Crystal, Space group, Case, Theory, Remark, Result
"germanium dangling bond with three germanium neighbors after oxygen addition, close to the interface of GeO₂ with Ge(001)", -, 1.4 Å into the Ge from interface 2, hybrid DFT (HSE06), "one site in one model; the site was built around H, so may be tight; a lower structure may be missing; the passivant also bonds to other atoms; not checked against measurements", binding energy (positive if bound) relative to a free O atom (charge -1 before and after) 4.60 eV; binding energy (positive if bound) relative to a free O atom (Fermi level at the VBM of Ge) 4.48 eV; binding energy (positive if bound) relative to a free O atom (Fermi level at mid-gap of Ge) 4.60 eV; binding energy (positive if bound) relative to a free O atom (Fermi level at the CBM of Ge) 4.60 eV
"initially adsorbate-free anatase TiO₂(001) with 7.0 × 10¹⁴ O atoms/cm² replaced, 2 Br for each O", -, 1.28 nm² cell, r2SCAN+rVV10, "a rebuilt layer, which a real surface needn't reach; from a provisional projection; the starting surface has a lower form", mean ICOHP of the intact back bonds to O before the modification (surface Ti bonded to 1 Br of the added atoms) -4.45 eV; mean ICOHP of the intact back bonds to O after the modification (surface Ti bonded to 1 Br of the added atoms) -4.76 eV
4H-silicon carbide, -, "defect pair of a Ga-for-Si substitution and a Si-on-C antisite (Ga_Si–Si_C), in its lowest form at each charge", hybrid DFT (HSE06), not checked against measurements, "relaxation volume (charge 0) 18.0 Å³; slope of the formation energy with tensile biaxial strain in the (001) plane (charge 0) -428 meV/%; slope of the formation energy with tensile strain under uniaxial stress along [100] (charge 0, minimum over orientations) -230 meV/%; slope of the formation energy with tensile strain under uniaxial stress along [100] (charge 0, maximum over orientations) -139 meV/%"
"SiHMe3 adsorbed on fluorinated wurtzite ZnO(10-10), with 11.9 F per nm²", -, "coverage 0.75 per nm², intact", HSE06-D3//r2SCAN+rVV10, "not checked against measurements; the surface is metastable, as it has a lower form", adsorption energy (negative if bound) -0.68 eV
reaction MoH2Cp2* → MoH2(Cp)* + (Cp)* on Mo(110) precovered with 11.4 NH per nm², -, 1.75 nm² cell, rev-vdW-DF2, this method missed its lab check on clean surfaces' barriers; the clean surface was searched harder than the layer; it binds differently on the clean surface, "energy of the transition state less that on the clean surface, both relative to the gas 5.36 eV"
cobalt-containing Σ = 3 (111)[1-10] symmetrical tilt (coherent twin) boundary in face-centred cubic Ir, -, "substituting for Ir, 3.12 solute atoms per nm²", PBEsol + Landauer transport, the same calculation in r2SCAN missed its lab check on pure metals' clean boundaries; what a magnetic solute adds depends strongly on the functional; may not be converged, specific resistance added to the clean boundary's 0.0987 fΩ m²; specific resistance 0.195 fΩ m²; mean electron reflection probability 27.2 %; Landauer conductance per area 1.394 ×10¹⁵ S/m²
subsurface C_i beneath Si/Ti-terminated TiSi(210), -, "axes b < c < a, 1.0 C atoms/nm², most stable site up to 2.15 Å deep", rev-vdW-DF2, this method missed its lab check on pure metals; a host atom moved far off its site, "absorption energy (C taken from gaseous CH4 minus 2 H2, negative if exothermic) 1.78 eV; energy relative to C on the surface -0.36 eV"
tungsten carbide (WC), No. 187, "WC-type structure, in shear on (11-22) along [-1-123], other stresses relaxed", DFT-PBEsol, -, true shear stress (at 1.4% shear strain) 4.58 GPa; true shear stress (at 3.5% shear strain) 11.7 GPa; true shear stress (at 7% shear strain) 23.8 GPa; true shear stress (at 10.5% shear strain) 35.7 GPa; true shear stress (at 14% shear strain) 47.5 GPa; true shear stress (at 17.5% shear strain) 58.6 GPa
the reaction CHCCHCHCHCC* + O* → CCCHCHCHCC* + OH* on Rh(100), -, -, rev-vdW-DF2, this method missed its lab check, activation barrier from the separately adsorbed reactants 1.32 eV
gas-phase dissociative ionization e⁻ + WHEt5 → WEt5 + H⁺ + 2 e⁻, -, -, ωB97M-V//ωB97X-D3(BJ), not checked against measurements, thermochemical threshold energy at 0 K 15.59 eV
aluminum nitride (AlN), -, "defect pair of a C-for-N substitution and an O-for-N substitution (C_N–O_N), charge -1, spin 1/2, about Cs symmetry, nucleus: Al with 4 N at 1.87 to 1.90 Å, 3.13 Å from the atom with the most spin, mean of 2 alike", hybrid DFT (HSE06), this charge is never the stable one, quadrupole coupling eQVzz/h of ²⁷Al 1.93 MHz; field-gradient asymmetry η 0.28; net spin on the atom (in its Voronoi cell) 0.010 electrons; net s spin on the atom (in its PAW sphere) 0.003 electrons; net p spin on the atom (in its PAW sphere) 0.003 electrons; net d spin on the atom (in its PAW sphere) 0.001 electrons
low-cristobalite SiO₂(101) carrying 4.9 single (Q³) SiOH groups per 100 Å², -, "reaction B-O-H* + InMe3 → B-O-InMe2* + CH4 (next cycle's ligand exchange; following O-H* + BCl3 → O-BCl2* + HCl and then O-BCl2* + H2O → O-BCl(OH)* + HCl and then O-BCl(OH)* + H2O → O-B(OH)2* + HCl; the grafted B is bonded to one O of the surface), 1.63 nm² cell", transition-state theory on r2SCAN+rVV10, this method missed its lab check on barriers, "log10 of the rate of crossing the barrier in s⁻¹ (from the gas at 1 Torr, per free site, 100 °C) 2.9; log10 of the rate of crossing the barrier in s⁻¹ (from the gas at 1 Torr, per free site, 200 °C) 2.2; log10 of the rate of crossing the barrier in s⁻¹ (from the gas at 1 Torr, per free site, 300 °C) 1.7; log10 of the rate of crossing the barrier in s⁻¹ (from the gas at 1 Torr, per free site, 400 °C) 1.4; log10 of the rate constant of crossing the barrier in s⁻¹ (from the adsorbed state, 100 °C) 5.2; log10 of the rate constant of crossing the barrier in s⁻¹ (from the adsorbed state, 200 °C) 6.8"